DFT results

r2SCAN+rVV10 run on tetragonal P42/nmc HfO2, on a (011) polar-phase template at +3% epitaxial strain, each phase in its own minimum-energy orientation (remark: the tetragonal cell is distorted, and is tetragonal only on average) finished: effective coordination number of Hf = 6.0, mean bond distance of Hf to its bonded neighbours = 2.118 angstrom, effective coordination number of O = 3.1, mean bond distance of O to its bonded neighbours = 2.120 angstrom
r2SCAN+rVV10 run on antipolar o-Hf0.75Zr0.25O2 (Pbca) with uncompensated V_O on 3.12% of O sites, stress-free, Hf24Zr8O62 SQS supercell, one configuration finished: effective coordination number of Hf = 6.7, mean bond distance of Hf to its bonded neighbours = 2.132 angstrom, effective coordination number of Zr = 6.2, mean bond distance of Zr to its bonded neighbours = 2.141 angstrom, effective coordination number of O = 3.4, mean bond distance of O to its bonded neighbours = 2.132 angstrom
r2SCAN+rVV10 run on monoclinic Hf0.5Zr0.5O2 (P21/c), Hf16Zr16O64 SQS supercell, one configuration, matched to the polar phase's (111) plane at 0% biaxial strain, own lowest-energy orientation (remark: the monoclinic phase is strongly distorted) finished: effective coordination number of Hf = 6.3, mean bond distance of Hf to its bonded neighbours = 2.118 angstrom, effective coordination number of Zr = 6.2, mean bond distance of Zr to its bonded neighbours = 2.129 angstrom, effective coordination number of O = 3.2, mean bond distance of O to its bonded neighbours = 2.127 angstrom
r2SCAN+rVV10 run on monoclinic (P21/c) Hf0.5Zr0.5O2 with uncompensated vacancies on 1.56% of the O sites, clamped to the polar phase's (111) plane at -2% biaxial strain, in its own lowest orientation, one quasi-random Hf16Zr16O63 cell (remark: the monoclinic phase is strongly distorted) finished: effective coordination number of Hf = 6.4, mean bond distance of Hf to its bonded neighbours = 2.113 angstrom, effective coordination number of Zr = 6.1, mean bond distance of Zr to its bonded neighbours = 2.120 angstrom, effective coordination number of O = 3.3, mean bond distance of O to its bonded neighbours = 2.120 angstrom